Computed values

* rhombohedral U2Re2Os [R-3m]: the learned potential PET-OMATPES, at its own relaxed structure and not DFT's volume in a learned potential, at its own relaxed structure 18.28 Å³ per atom, formation energy in a learned potential, at its own relaxed structures -0.021 eV per atom, energy above rivals in a learned potential, at its own relaxed structures 99 meV per atom
* TaCoP [Pnma], no spin: PBE formation energy -0.83 eV per atom
* orthorhombic TiFeP [Pnma]: PBEsol computed band gap 0.00 eV
* PbGeF6 [R-3m]: r2SCAN magnetic moment 0.00 μB per atom
* rhombohedral YGe2SbSe6 [R3]: rev-vdW-DF2 computed excess of a free layer's least direct gap over its band gap 0.33 eV, depth of a free layer's highest filled level below the vacuum's 5.91 eV, step in the vacuum level across a free layer 0.00 eV, computed excess of a free layer's band gap over the crystal's 0.18 eV, net moment of a free layer 0 μB per nm²
* CaMnO2 [R-3m]: HSE06 volume 12.2 Å³ per atom
* hexagonal Na6CoO4 [P6_3mc]: r2SCAN density 3.04 g/cm³, energy above competing phases 27 meV/atom, cohesive energy 3.40 eV/atom
* triclinic SeOBr2 [P-1]: PBE+D3 computed band gap 2.27 eV